Computed values

RPBE//rev-vdW-DF2 predicts that a layer of adsorbed C5H5 on a Mo(321) slab (1.11 nm² surface supercell) (remark: not checked against measurements) has an adlayer formation energy per adsorbate at 0.9/nm², with gaseous CH4 and H2 as reference states of 4.66 eV, an adlayer formation energy per adsorbate at 1.8/nm², with gaseous CH4 and H2 as reference states of 4.75 eV, an adlayer formation energy per adsorbate at 2.7/nm², with gaseous CH4 and H2 as reference states of 5.01 eV and an adlayer formation energy per adsorbate at 3.6/nm², with gaseous CH4 and H2 as reference states of 5.77 eV.

RPBE//rev-vdW-DF2 predicts that a layer of SiH adsorbed on the silicon-terminated (210) face of TiSi (indexed with b < c < a) (0.97 nm² surface supercell) (remark: not checked against measurements; at best metastable in rev-vdW-DF2) has an adlayer formation energy per adsorbate at 16.4/nm², with gaseous SiH4 and H2 as reference states of 0.34 eV.

RPBE//rev-vdW-DF2 predicts that N(CH3)2/NbSi2(10-12) adlayer system with Si termination (1.53 nm² surface supercell) (remark: not checked against measurements; the surface itself rearranges; a forced packing, past saturation) has a Ē_f per adsorbate (θ = 6.5 nm⁻², zero of energy: CH4(g), NH3(g), H2(g)) of 3.29 eV and a Ē_f per adsorbate (θ = 7.2 nm⁻², zero of energy: CH4(g), NH3(g), H2(g)) of 3.76 eV.

optB88-vdW//rev-vdW-DF2 gives an adlayer of acac on Sc/Si-terminated ScSi(010) (axes c < a < b) (1.6 nm² cell, acac: acetylacetonate) (remark: not checked against measurements; the program warned about an electronic state; may be far too high, as forms that rebuild the surface were set aside) a Ē_f per adsorbate (θ = 4.4 nm⁻², zero of energy: CH4(g), H2O(g), H2(g)) of 2.74 eV.

optB88-vdW//rev-vdW-DF2 gives Si-terminated C49-TiSi2(021) (unit cell with a < c < b) with an adsorbed layer of NH (1.36 nm² surface supercell) (remark: not checked against measurements; the surface itself rearranges; a forced packing, past saturation) an adlayer formation energy per adsorbate at 16.2/nm², with gaseous NH3 and H2 as reference states of -0.34 eV.

rev-vdW-DF2 gives CHC on Ir(211) (1.09 nm² surface supercell) an adlayer formation energy per adsorbate at 8.2/nm², with gaseous CH4 and H2 as reference states of 2.58 eV and an adlayer formation energy per adsorbate at 9.1/nm², with gaseous CH4 and H2 as reference states of 2.73 eV.

optB88-vdW//rev-vdW-DF2 gives the atomic F(ads) layer on ZrSi2(021) (Si-term., c < a < b) (0.92 nm² surface supercell) (remark: not checked against measurements; the surface itself rearranges; lies above a mixture of thinner and denser layers in rev-vdW-DF2) a ΔE_f per adsorbate at 8.7 nm^-2 vs. F2(g), mean of -4.10 eV.

optB88-vdW//rev-vdW-DF2 predicts that N(CH3)2-covered Si-terminated tetragonal WSi2(112) (1.24 nm² surface supercell) (remark: not checked against measurements) has a Ē_f per adsorbate (θ = 0.8 nm⁻², zero of energy: CH4(g), NH3(g), H2(g)) of 0.48 eV, a Ē_f per adsorbate (θ = 1.6 nm⁻², zero of energy: CH4(g), NH3(g), H2(g)) of 0.45 eV, a Ē_f per adsorbate (θ = 2.4 nm⁻², zero of energy: CH4(g), NH3(g), H2(g)) of 0.49 eV, a Ē_f per adsorbate (θ = 3.2 nm⁻², zero of energy: CH4(g), NH3(g), H2(g)) of 0.51 eV, a Ē_f per adsorbate (θ = 4.0 nm⁻², zero of energy: CH4(g), NH3(g), H2(g)) of 0.56 eV and a Ē_f per adsorbate (θ = 4.8 nm⁻², zero of energy: CH4(g), NH3(g), H2(g)) of 0.65 eV.

optB88-vdW//rev-vdW-DF2 gives CHC on Ru(10-11) (0.93 nm² surface supercell) (remark: a forced packing, past saturation) an adlayer formation energy per adsorbate at 10.8/nm², with gaseous CH4 and H2 as reference states of 2.92 eV.

RPBE//rev-vdW-DF2 predicts that an adlayer of SiCl on Ru/Si-terminated CsCl-type RuSi(110) (0.97 nm² cell) (remark: not checked against measurements) has a Ē_f per adsorbate (θ = 9.3 nm⁻², zero of energy: SiH4(g), HCl(g), H2(g)) of -0.48 eV and a Ē_f per adsorbate (θ = 10.3 nm⁻², zero of energy: SiH4(g), HCl(g), H2(g)) of -0.29 eV.

optB88-vdW//rev-vdW-DF2 gives O-covered CoAl(110) surface with Al/Co termination (atomic O adlayer) (0.91 nm² surface supercell) (remark: not checked against measurements; the surface itself rearranges; at best metastable in rev-vdW-DF2; the program warned about an electronic state; may be far too high, as forms that rebuild the surface were set aside) a ΔE_f per adsorbate at 15.4 nm^-2 vs. O2(g), mean of -3.35 eV.

r2SCAN+rVV10//rev-vdW-DF2 gives NH2(ads) on NiAl(110), mixed Al–Ni termination (0.94 nm² surface supercell) (remark: not checked against measurements; the surface itself rearranges; at best metastable in rev-vdW-DF2; may be far too high, as forms that rebuild the surface were set aside) an adlayer formation energy per adsorbate at 13.8/nm², with gaseous NH3 and H2 as reference states of 0.02 eV.